DFT results

[r2SCAN+rVV10] cubic antiperovskite Sr3AsN: density = 4.49 g/cm^3, energy relative to the most stable decomposition products = 27 meV/atom, cohesive energy E_c = 3.85 eV atom⁻¹